Q: What does RPBE ΔSCF on r²SCAN+rVV10 geometries give for a surface Ti atom (bonded to 8 Si, and to N of the adsorbate; 0.1 Å above the adsorbate-free surface's top heavy atom; one of 2 alike) beside intact adsorbed HfCp(NMe2)3 on bare, unpassivated (001) surface of the C54 polymorph of TiSi2 (surface coverage 0.64 nm⁻²) (remark: its lab check passed, but had no case like this; the thin slab distorts; the surface is metastable, as it has a lower form; partly dissociated, with a bond stretched by over 18%; its calibration, in a metal, may not carry over; at best metastable, as a reacted form is lower)?
A: The E_B(Ti 2p3/2) (E_F = 0, calibrated to one experimental line) is 454.07 eV.

Q: What does RPBE ΔSCF on r²SCAN+rVV10 geometries give for a surface Ti atom (bonded to 5 N, and to O of the adsorbate; 0.2 Å above the adsorbate-free surface's top heavy atom) beside intact adsorbed HCHO on clean (100) surface of TiN (surface coverage 0.86 nm⁻²) (remark: its lab check passed, but had no case like this; its calibration, in a metal, may not carry over)?
A: The E_B(Ti 2p3/2) (E_F = 0, calibrated to one experimental line) is 455.40 eV.

Q: What does HSE06 ΔSCF on r²SCAN+rVV10 geometries give for a surface Ti atom (bonded to 5 O, and to N of the adsorbate; 0.7 Å below the adsorbate-free surface's top heavy atom) beside the adsorbed product of the step SiH3(NiPr2) → SiH3* + NiPr2* on clean (110) face of TiO2 in the rutile structure (surface coverage 0.87 nm⁻²) (remark: its lab check passed, but had no case like this; its calibration, in a metal, may not carry over; the product may have lower forms; less sure for a transition metal in a compound)?
A: The Ti 2p3/2 core-level binding energy (CLBE, from the surface's pre-adsorption vacuum level, aligned to one measured peak) is 463.22 eV.